| Crystal | Space group | Functional | Remark | Result |
|---|---|---|---|---|
| MnZrSnO6 | #102 | r2SCAN+U and HSE06 | signs depend on the cell's orientation | d15 coefficient -0.3 pC/N; d31 coefficient 0.3 pC/N; d33 coefficient -0.5 pC/N |
| La3CoSiS7 | #173 | r2SCAN and HSE06 | signs depend on the cell's orientation | d14 coefficient -0.4 pC/N; d15 coefficient -4.5 pC/N; d31 coefficient -7.8 pC/N; d33 coefficient 16.3 pC/N |
| BaSrCa2Sb2O | #107 | r2SCAN+rVV10 and r2SCAN | signs depend on the cell's orientation | d15 coefficient 4.0 pC/N; d31 coefficient 3.9 pC/N; d33 coefficient -15.3 pC/N |
| Ga2AlAsTe3 | #8 | r2SCAN+rVV10 and r2SCAN | signs depend on the cell's orientation | d31 coefficient -0.9 pC/N; d32 coefficient -1.0 pC/N; d33 coefficient -1.0 pC/N; d35 coefficient 0.5 pC/N |
| BaCoRuO6 | #149 | r2SCAN+U and HSE06 | signs depend on the cell's orientation | d14 coefficient -6.7 pC/N; d22 coefficient -3.7 pC/N |
| Zr2Pt2AlBi | #122 | DFT (r2SCAN) | signs depend on the cell's orientation | d14 coefficient -1.0 pC/N; d36 coefficient 0.4 pC/N |
| ordered Ga0.25Al0.75Sb | #215 | r2SCAN+rVV10 and r2SCAN | signs depend on the cell's orientation | d14 coefficient -2.8 pC/N |
| Ge7Si25 | P1 | DFT (r2SCAN) | signs depend on the cell's orientation | d21 coefficient 0.0 pC/N; d22 coefficient 0.0 pC/N; d23 coefficient 0.0 pC/N; d24 coefficient 0.0 pC/N; d25 coefficient 0.0 pC/N; d26 coefficient 0.0 pC/N |
| Ga3AsS3 | #8 | DFT (r2SCAN) | signs depend on the cell's orientation | d11 coefficient 0.5 pC/N; d12 coefficient 1.0 pC/N; d13 coefficient 0.1 pC/N; d15 coefficient 3.6 pC/N; d24 coefficient 6.8 pC/N; d26 coefficient 8.6 pC/N |
| BeSnN2 | I-42d | DFT (r2SCAN) | signs depend on the cell's orientation | d14 coefficient 0.4 pC/N; d36 coefficient 3.0 pC/N |
| NH4V(NH3)O(PO4) | #4 | r2SCAN+U+rVV10 and HSE06 | signs depend on the cell's orientation | d34 coefficient -6.4 pC/N; d36 coefficient 2.8 pC/N |
| KSrAsO4·8H2O | I41md | DFT (r2SCAN) | signs depend on the cell's orientation | d15 coefficient 0.1 pC/N; d31 coefficient -0.3 pC/N; d33 coefficient -0.8 pC/N |
| V5W3O20 | #1 | r2SCAN+U and HSE06 | signs depend on the cell's orientation | d21 coefficient 5.6 pC/N; d22 coefficient -2.8 pC/N; d23 coefficient -4.0 pC/N; d24 coefficient 9.2 pC/N; d25 coefficient 0.3 pC/N; d26 coefficient -3.6 pC/N |
| ScSbO3 | #160 | DFT (r2SCAN) | signs depend on the cell's orientation | d15 coefficient -47.8 pC/N; d22 coefficient 8.6 pC/N; d31 coefficient -2.4 pC/N; d33 coefficient -4.5 pC/N |
| CuNi2TeO6 | #1 | r2SCAN+U and HSE06 | signs depend on the cell's orientation | d11 coefficient 1.4 pC/N; d12 coefficient -1.5 pC/N; d13 coefficient 0.2 pC/N; d14 coefficient 1.0 pC/N; d15 coefficient -3.0 pC/N; d16 coefficient -2.0 pC/N |
| Cu2ZnIn2S5 | #8 | DFT (r2SCAN) | signs depend on the cell's orientation | d11 coefficient -2.1 pC/N; d12 coefficient 0.5 pC/N; d13 coefficient 1.6 pC/N; d15 coefficient 5.1 pC/N; d24 coefficient -6.7 pC/N; d26 coefficient 2.3 pC/N |
| Cd4Te2SeS | #121 | r2SCAN+rVV10 and r2SCAN | signs depend on the cell's orientation | d14 coefficient 8.2 pC/N; d36 coefficient 7.2 pC/N |
| CaSc2HfO6 | #146 | DFT (r2SCAN) | signs depend on the cell's orientation | d11 coefficient -1.9 pC/N; d14 coefficient 1.1 pC/N; d15 coefficient 2.8 pC/N; d22 coefficient 0.4 pC/N; d31 coefficient -0.5 pC/N; d33 coefficient 3.9 pC/N |
| AgMg2InS4 | Cm | DFT (r2SCAN) | signs depend on the cell's orientation | d31 coefficient 8.7 pC/N; d32 coefficient -2.3 pC/N; d33 coefficient -4.1 pC/N; d35 coefficient 3.1 pC/N |
| Ca2MgSbAs | #36 | r2SCAN+rVV10 and r2SCAN | signs depend on the cell's orientation | d15 coefficient 2.4 pC/N; d24 coefficient -12.4 pC/N; d31 coefficient 3.8 pC/N; d32 coefficient -7.4 pC/N; d33 coefficient 2.4 pC/N |
| Zn2FeSbO6 | #146 | r2SCAN+U and HSE06 | signs depend on the cell's orientation | d11 coefficient 0.0 pC/N; d14 coefficient -0.9 pC/N; d15 coefficient -2.7 pC/N; d22 coefficient 0.7 pC/N; d31 coefficient -1.8 pC/N; d33 coefficient 3.9 pC/N |
| Cu2MgTiSe4 | #121 | DFT (r2SCAN) | signs depend on the cell's orientation | d14 coefficient 0.2 pC/N; d36 coefficient -6.9 pC/N |
| GaPSeS3 | #1 | DFT (r2SCAN) | signs depend on the cell's orientation | d21 coefficient 1.1 pC/N; d22 coefficient 1.7 pC/N; d23 coefficient -1.0 pC/N; d24 coefficient 0.6 pC/N; d25 coefficient 1.4 pC/N; d26 coefficient 1.3 pC/N |
| CsTi3O(PO4)(P2O7)2 | #8 | DFT (r2SCAN) | signs depend on the cell's orientation | d31 coefficient -0.1 pC/N; d32 coefficient 0.2 pC/N; d33 coefficient -0.3 pC/N; d35 coefficient -3.5 pC/N |
| MgHfIrAl | #216 | DFT (r2SCAN) | signs depend on the cell's orientation | d14 coefficient 10.6 pC/N |
| MnSb3(PO4)6 | #1 | r2SCAN+U and HSE06 | signs depend on the cell's orientation | d11 coefficient -1.7 pC/N; d12 coefficient 1.4 pC/N; d13 coefficient 0.1 pC/N; d14 coefficient 2.8 pC/N; d15 coefficient 4.5 pC/N; d16 coefficient 2.8 pC/N |
| Mg2B24C | #118 | DFT (r2SCAN) | signs depend on the cell's orientation | d15 coefficient -3.2 pC/N; d31 coefficient -1.1 pC/N |
| BaPd(IO3)4 | P1 | DFT (r2SCAN) | signs depend on the cell's orientation | d31 coefficient 1.8 pC/N; d32 coefficient 2.6 pC/N; d33 coefficient 24.2 pC/N; d34 coefficient -18.3 pC/N; d35 coefficient -51.2 pC/N; d36 coefficient 7.9 pC/N |
| ordered Mg0.25Cd0.75Te | #38 | r2SCAN+rVV10 and r2SCAN | signs depend on the cell's orientation | d15 coefficient 5.5 pC/N; d24 coefficient -5.9 pC/N; d31 coefficient 3.0 pC/N; d32 coefficient -2.8 pC/N; d33 coefficient -0.3 pC/N |
| Mg2(AsO4)F | #9 | DFT (r2SCAN) | signs depend on the cell's orientation | d11 coefficient -1.5 pC/N; d12 coefficient -1.1 pC/N; d13 coefficient 1.4 pC/N; d15 coefficient -1.7 pC/N; d24 coefficient 0.2 pC/N; d26 coefficient -2.0 pC/N |
| Lu5Y3O12 | I212121 | DFT (r2SCAN) | signs depend on the cell's orientation | d14 coefficient 0.1 pC/N; d25 coefficient 0.1 pC/N; d36 coefficient 0.3 pC/N |
| BaSrMgP2 | #36 | r2SCAN+rVV10 and r2SCAN | signs depend on the cell's orientation | d15 coefficient 1.3 pC/N; d24 coefficient 11.4 pC/N; d31 coefficient -0.1 pC/N; d32 coefficient 11.6 pC/N; d33 coefficient -15.9 pC/N |